At the RPBE//r2SCAN+rVV10 level, the etch step (*Si)(*SiH)SiF2 + HF(g) + HF(g) → (*Si)SiF3 + *SiH2 + HF(g) (HF breaking the Si-Si chain bond, with a second HF as the proton's relay; once the site has reacted with 1 HF) on hydrogen-terminated silicon (110) with one Si-H bond per top-layer atom (lateral cell size: 1.25 nm²) (remark: not checked against measurements) shows a total binding energy of the two coadsorbed reactants relative to the free molecules and surface (negative if bound) of -0.27 eV and a reaction energy from separated reactants to separated products at the most favorable site found of -0.19 eV. According to HSE06-D3(BJ)//r2SCAN+rVV10 with a CCSD(T) cluster correction, the etch step (*O)2SiF2 + HF(g) + H2O(g) → (*O)SiF3 + *OH + H2O(g) (HF breaking the Si-O back bond, with H2O as the proton's relay; once the site has reacted with 2 HF) on bare α-quartz SiO2(0001), closed by siloxane bridges (1.44 nm² cell) (remark: not checked against measurements) has a total binding energy of the two coadsorbed reactants relative to the free molecules and surface (negative if bound) of -0.73 eV, a ΔE (separated reactants → separated products) of -0.25 eV and an adsorbed product complex energy with respect to the isolated reactants of -0.79 eV. According to HSE06-D3(BJ)//r2SCAN+rVV10, the etch step (*N)2(*NH)Si(OH) + HF(g) + H2O(g) → (*N)2SiF(OH)···*NH2 + H2O(g) (HF adding across the Si-N back bond (to *NH), with H2O as the proton's relay) on β-Si3N4(0001) surface with 6.0 NH2 groups and 6.0 NH groups per nm² (lateral cell size: 1.50 nm²) (remark: not checked against measurements; a proton is already shared or passed in the adsorbed state) has a total binding energy of the two coadsorbed reactants relative to the free molecules and surface (negative if bound) of -1.23 eV. At the RPBE//r2SCAN+rVV10 level, the etch step (*Ge)2(*GeH)Ge(SH) + H2O(g) + H2O(g) → (*Ge)2(*GeH)Ge(OH) + H2O(g) + H2S(g) (H2O replacing SH, with a second H2O as the proton's relay) on Ge(100)-(2×1) with one SH and one H on each dimer, all SH on the same side of the dimer row (Ge site with initial Ge–S 2.26 Å and Ge–Ge 2.45/2.46/2.50 Å, 1.28 nm² cell) (remark: not checked against measurements) shows a total binding energy of the two co-adsorbed molecules before reaction (negative if bound) of -0.17 eV, a ΔE_rxn (separated reactants → separated products) of 0.36 eV, a reaction energy from the separated reactants to the separated products, at the best site found of 0.31 eV, a final-state energy before desorption, relative to the separated reactants of 1.11 eV and an E_des,total (both gaseous products) of -0.76 eV.